We ran r2SCAN+rVV10 with HSE06 band edges on hexagonal PtSn(10-10) on orthorhombic CaZrO3(010), coincidence cell 2 (remark: this method failed a lab check: a barrier's change between two metals on one substrate) and found that its Schottky barrier height for electrons is 1.82 eV and its Schottky barrier height for holes is 3.81 eV.
When a rhombohedral Bi2Se3(0001)/tetragonal BaTiO3(110) junction is calculated with r2SCAN+rVV10 with HSE06 band edges, the VBM of Bi2Se3 relative to BaTiO3 is 1.07 eV and the CBM of Bi2Se3 relative to BaTiO3 is -1.99 eV.
When tetragonal CsIr2Sb2 (I4/mmm, #139) is calculated with r2SCAN+rVV10, the magnetization M is 0.00 μ_B/atom.
We ran r2SCAN+rVV10 on Pm-3m NdZn(110) on I-42d AgInS2(101) and found that its minimum atom–atom distance between film and substrate is 2.33 Å and its interfacial dipole is -1.58 eV.
We ran HSE06 with spin–orbit coupling on a ZnxCd1−xTe (x = 0.0625)/InxAl1−xSb (x = 0.5) heterostructure grown on Zn0.0625Cd0.9375Te(110) and found that its VBM of Zn0.0625Cd0.9375Te relative to In0.5Al0.5Sb is -0.632 eV, its calculated band gap of Zn0.0625Cd0.9375Te is 1.29 eV and its calculated band gap of In0.5Al0.5Sb is 0.601 eV.
We ran r2SCAN meta-GGA on hexagonal MnFeGa (P6_3/mmc, #194) and found that its formation energy is -0.10 eV atom⁻¹.
When the CaFI/GaSe vdW heterojunction is calculated with r2SCAN+rVV10 with HSE06 band edges (remark: this method failed a lab check: barrier for holes), the VBM of GaSe relative to CaFI is 0.712 eV.
We ran r2SCAN+rVV10 on Pbam Ti9Se2(010) on Fm-3m LaMg3(110) and found that its work of separation is 1.89 J m-2, its minimum atom–atom distance between film and substrate is 2.73 Å and its work function difference (Ti9Se2 minus LaMg3) is 0.419 eV.
When cubic PbSe(110)/cubic Rb2TeCl6(110) is calculated with r2SCAN+rVV10, the work of separation is 0.459 J m-2, the minimum atom–atom distance between film and substrate is 2.51 Å and the interfacial dipole is -0.587 eV.
When orthorhombic PtSi(011)/cubic CsH(100) is calculated with r2SCAN+rVV10, the minimum atom–atom distance between film and substrate is 1.52 Å and the interfacial dipole is 3.45 eV.
When monoclinic FeSbTe (P2_1/c, #14) is calculated with r2SCAN meta-GGA, the bulk modulus B is 102 GPa.
When tetragonal Hf3Te2(001)/4H SiC(11-20) is calculated with r2SCAN+rVV10 (remark: this method failed a lab check: work of separation), the work of separation is 0.641 J m-2.
When orthorhombic Zr3GeN (Cmcm, #63) is calculated with r2SCAN meta-GGA, the bulk modulus B is 166 GPa.
When cubic ThN(100) on λ-LaBO3(101) is calculated with r2SCAN+rVV10 with HSE06 band edges (remark: this method failed a lab check: a barrier's change between two metals on one substrate), the Schottky barrier height for electrons is 1.38 eV and the Schottky barrier height for holes is 5.35 eV.
When Fm-3m Ag(111) on P-3m1 Nd2O3(0001) is calculated with r2SCAN+rVV10, the minimum atom–atom distance between film and substrate is 2.58 Å and the interfacial dipole is 0.928 eV.
When cubic PbS(100)/cubic SrS(100) is calculated with r2SCAN+rVV10, the work of separation is 0.930 J m-2, the minimum atom–atom distance between film and substrate is 2.97 Å and the interfacial dipole is 1.11 eV.
When the MgAl2Se4/MoSeS vdW heterojunction is calculated with r2SCAN+rVV10 with HSE06 band edges, the CBM of MgAl2Se4 relative to MoSeS is 1.06 eV.
We ran r2SCAN meta-GGA on tetragonal RhIr3 (I4/mmm, #139) and found that its work of adhesion on sapphire(0001) (r2SCAN) is 1.36 J m-2, its interfacial energy with sapphire(0001) (r2SCAN) is 3.01 J m-2 and its wetting ratio W_a/W_c on α-Al₂O₃(0001) from the r2SCAN meta-GGA is 0.27.
We ran r2SCAN+rVV10 with HSE06 band edges on MoSe2 monolayer/In(101) (remark: this method failed a lab check: a barrier's change between two contacts, against spectra) and found that its Schottky barrier height for electrons is 0.356 eV and its Schottky barrier height for holes is 1.45 eV.
When cubic KZnF3(110)/cubic InP(110) is calculated with r2SCAN+rVV10, the work of separation is 0.876 J m-2, the minimum atom–atom distance between film and substrate is 2.21 Å and the interfacial dipole is 0.202 eV.
When fluorite-type NiSi2(110)/cubic GaP(110) is calculated with r2SCAN+rVV10 (remark: this method failed a lab check: work of separation), the work of separation is 1.57 J m-2.
We ran r2SCAN meta-GGA on an AuGa2 contact to GaSb(110) and found that its interfacial energy σ is 0.567 J m-2.
When tetragonal TaAs(001)/monoclinic As2Se3(010) is calculated with r2SCAN+rVV10 (remark: this method failed a lab check: work of separation), the work of separation is 0.652 J m-2.
When a cubic Li2S(111)/α-ZnAl2S4(111) junction is calculated with r2SCAN+rVV10 with HSE06 band edges, the VBM of Li2S relative to ZnAl2S4 is -0.253 eV and the CBM of Li2S relative to ZnAl2S4 is 0.660 eV.